First-principles data

NaSb2F7·H2O (space group P2_1/c, no. 14) by r2SCAN shifted to the HSE06 gap => energy at which direct absorption first reaches 1 per micrometre 6.04 eV, theoretical blueshift of the absorption onset from the bandgap 0.15 eV, energy at which direct absorption first reaches 10 per micrometre 6.24 eV, α_direct at λ = 589 nm 0.00 per μm, ideal solar cell efficiency η (thickness L = 0.5 μm, direct absorption) 0.0 %
KCr(CO3)2 (space group R-3, no. 148) by r2SCAN+U shifted to the HSE06 gap => energy at which direct absorption first reaches 1 per micrometre 4.82 eV, theoretical blueshift of the absorption onset from the bandgap 0.09 eV, energy at which direct absorption first reaches 10 per micrometre 4.89 eV, α_direct at λ = 589 nm 0.00 per μm, ideal solar cell efficiency η (thickness L = 0.5 μm, direct absorption) 0.0 %
C4H2Cl2O3 (space group P-1, no. 2) by r2SCAN+rVV10 shifted to the HSE06 gap => energy at which direct absorption first reaches 1 per micrometre 4.67 eV, theoretical blueshift of the absorption onset from the bandgap 0.02 eV, energy at which direct absorption first reaches 10 per micrometre 4.77 eV, α_direct at λ = 589 nm 0.00 per μm, ideal solar cell efficiency η (thickness L = 0.5 μm, direct absorption) 0.0 %
NaMgAsO4 (space group I-4, no. 82) by r2SCAN shifted to the HSE06 gap => energy at which direct absorption first reaches 1 per micrometre 6.41 eV, theoretical blueshift of the absorption onset from the bandgap 0.57 eV, energy at which direct absorption first reaches 10 per micrometre 6.79 eV, α_direct at λ = 589 nm 0.00 per μm, ideal solar cell efficiency η (thickness L = 0.5 μm, direct absorption) 0.0 %